Calculated properties

According to HSE, Ca3 N3 V1 (Cmcm, #63) has a calculated band gap of 1.9 eV.
At the HSE level, Bi1 H1 Sr2 (P4/nmm, #129) shows a calculated band gap of 0.0 eV.
According to HSE, O1 S3 Zn4 (P4̄3m, #215) has a calculated band gap of 2.3 eV.
At the r²SCAN+rVV10 level, Sm2 Te1 Tl1 (R3̄m, #166) (remark: 4f levels left out) shows a calculated band gap of 0.0 eV.
At the HSE level, F1 O3 Ti1 Y1 (C2/m, #12) shows a calculated band gap of 5.3 eV.
At the an optimally tuned hybrid with spin-orbit coupling level, Cu2 Pb1 S4 Si1 (P3₂21, #154) shows a calculated band gap of 1.6 eV. In experiments on Cu2 Pb1 S4 Si1 (α, trigonal), the band gap is 1.69 eV.
At the r²SCANh level, Ag2 Ge1 K2 S4 (Fddd, #70) shows a calculated band gap of 2.8 eV.
At the r²SCANh level, Al4 O9 V2 (P3̄c1, #165) shows a calculated band gap of 1.8 eV.
At the HSE level, Al5 As3 Se3 (Pmm2, #25) shows a calculated band gap of 2.0 eV.
According to r²SCAN+rVV10, MgHg3S4 (P-43m) has a calculated band gap of 0.8 eV.
At the HSE level, Ag1 As1 Pt1 S2 (Cmc2₁, #36) shows a calculated band gap of 0.7 eV.
At the r²SCAN+D4 level, Al1 Bi2 Br1 S4 (C2/m, #12) shows a calculated band gap of 2.2 eV.